Calculated properties

NASICON-type calcium titanium phosphate | DFT (r2SCAN) (remark: without LO-TO splitting) | highest Γ-point phonon frequency: 1221 cm⁻¹
Ba(XeF₂)₅(AsF₆)₂ in No. 69 | DFT (r2SCAN) (remark: without LO-TO splitting) | highest Γ-point phonon frequency: 694 cm⁻¹
La3CuSiSe7 in P63 | DFT (r2SCAN) | (∂E_g/∂T)_V at 300 K: -0.42 meV/K | electron-phonon zero-point renormalization of the band gap (fixed lattice): -92 meV | electron-phonon renormalization of the band gap at 300 K (fixed lattice): -181 meV
W2C in Pbcn | PBEsol + SOC | (1/ρ)(dρ/dT) at 300 K: 0.38 % per K | ρ(77 K): 6.4 μΩ-cm | lowest 8 nm nanowire resistivity among the three axes at 300 K: 47 μΩ-cm | current-weighted electron mean free path at 300 K: 3.5 nm | Drude relaxation time at 300 K: 6.6 fs | electronic heat conductivity λ_e at 300 K by the Wiedemann–Franz–Lorenz law: 18 W m⁻¹ K⁻¹
Ga₇Te₁₀ in No. 155 | r²SCAN + SOC (remark: The undoped crystal's own electrons and holes change the coefficient by 10 μV/K or more up to 10¹⁹ per cm³ at 900 K, and the second set's often at heavier doping and lower temperature too. Those values hang on the gap, and on giving electrons and holes the same relaxation time. r2SCAN usually makes a gap too narrow. In the DFT code and without spin-orbit coupling, HSE06 gives these bands a gap of 1.58 eV) | carrier concentration n = p in the undoped material at 600 K: 1.3e+16 per cm³ | carrier concentration n = p in the undoped material at 900 K: 6.8e+17 per cm³
PtSiSb in No. 61, at 600 K | DFT (r2SCAN) | frequency at which the normalised accumulated lattice thermal conductivity for 100 nm crystallites reaches 50%: 69 cm⁻¹ | frequency at which the normalised accumulated lattice thermal conductivity for 100 nm crystallites reaches 90%: 115 cm⁻¹
CaAl2Si2-type BaCd2As2 in P-3m1, holes | r²SCAN + SOC (remark: The undoped crystal's own electrons and holes change the coefficient by 10 μV/K or more up to 10¹⁹ per cm³ at 900 K, and the second set's often at heavier doping and lower temperature too. Those values hang on the gap, and on giving electrons and holes the same relaxation time. r2SCAN usually makes a gap too narrow. HSE06 gives these bands a gap of 0.88 eV) | thermoelectric power at 900 K and a carrier density of 1e+18 cm⁻³: 129 μV K⁻¹ | thermoelectric power at 900 K and a carrier density of 1e+19 cm⁻³: 402 μV K⁻¹ | thermoelectric power at 900 K and a carrier density of 1e+20 cm⁻³: 234 μV K⁻¹ | thermoelectric power at 900 K and a carrier density of 1e+21 cm⁻³: 106 μV K⁻¹
Hf3AlN in Cmcm, at 300 K | DFT (r2SCAN) | 50% thermal conductivity accumulation frequency: 85 cm⁻¹ | 90% thermal conductivity accumulation frequency: 134 cm⁻¹